Fe3Ge2V2 (space group R3m) | DFT (r2SCAN) | total (electronic + ionic) dielectric constant: 74
K8SnSb4 (space group Fd-3m) | r²SCAN and r²SCAN+rVV10 | total (electronic + ionic) dielectric constant: 9
MgHg2Se3 (space group Imm2) | r²SCAN and r²SCAN+rVV10 | total (electronic + ionic) dielectric constant: 16
ZnGa2Te3S (space group P1) | r²SCAN and r²SCAN+rVV10 | total (electronic + ionic) dielectric constant: 11
NOSe2Y3 (space group C2/m) | DFT (r2SCAN) | total (electronic + ionic) dielectric constant: 15
Ni3O7Zn (space group R-3) | r²SCAN+U | total (electronic + ionic) dielectric constant: 12
F6InLa (space group Fm-3m) | DFT (r2SCAN) (remark: has imaginary modes) | total (electronic + ionic) dielectric constant: 6
olivine-type EuGeNaO4 | r²SCAN and HSE06 | total (electronic + ionic) dielectric constant: 9
FeCH3PO3·H2O (space group P2_1) | r²SCAN+rVV10 and HSE06 | total (electronic + ionic) dielectric constant: 5
pyrochlore La2O7Sn2 | DFT (r2SCAN) | total (electronic + ionic) dielectric constant: 17
Sr3Te2S (space group P-3m1) | r²SCAN and r²SCAN+rVV10 | total (electronic + ionic) dielectric constant: 11
BiTaO4 (space group Pnc2) | DFT (r2SCAN) | total (electronic + ionic) dielectric constant: 44 [observed: BiTaO4 (phase not stated): static permittivity 43.5 (ceramic, microwave frequency)]
Bi3SbTe6 (space group P2_1/m) | r²SCAN and r²SCAN+rVV10 | total (electronic + ionic) dielectric constant: 59
Cu2MgSe4Si (space group Pmn2_1) | DFT (r2SCAN) | total (electronic + ionic) dielectric constant: 9
YAlCO (space group P63mc) | DFT (r2SCAN) | total (electronic + ionic) dielectric constant: 17
BCeO5Si (space group P3_1) | r²SCAN+U and HSE06 | total (electronic + ionic) dielectric constant: 11